Simulation summary

4H-carborundum (P6_3mc), P-P pair (P_C–P_Si), in its lowest form at each charge; r²SCAN (remark: the pair may not be bound; not checked against measurements); defect relaxation volume in charge state +2 at EF = E_VBM: 9.8 Å3; relaxation volume for q = +2, EF at the CBM: 10.5 Å3; linear strain dependence of the formation energy under in-plane biaxial tension on (001), defect charge +2, Fermi level pinned at the valence band edge: -321 meV/%; strain derivative of the defect formation energy for uniaxial stress along [100] (tensile strain positive), charge state +2, EF at the VBM, minimum over defect orientations: -131 meV/%; max. dE_f/dε over orientations (uniaxial stress ∥ [100], tensile ε > 0, q = +2, EF = E_VBM): -124 meV/%
HfO2 (Pca21), Sr on Hf's site, in its lowest form at each charge; HSE (remark: not checked against measurements); relaxation volume of the defect with charge 0: 14.8 Å3; slope of the defect formation energy versus biaxial strain in the (001) plane (tensile positive) for charge state 0: -206 meV/%; formation energy change per unit tensile strain under [100] uniaxial stress, defect charge 0: -81 meV/%